| Crystal | Space group | Method | Result |
|---|---|---|---|
| Nb-W-Mo compound NbWMo$_{4}$ | Cmm2 | MACE-MPA-0 (machine-learned potential) | E$_{f}$ -0.04 eV/atom |
| Hf$_{2}$Te$_{3}$ (hafnium telluride) | R$\bar{3}$ | r2SCAN+SOC | average DOS within approximately ±0.2 eV of the Fermi level 0.409 states/eV per atom |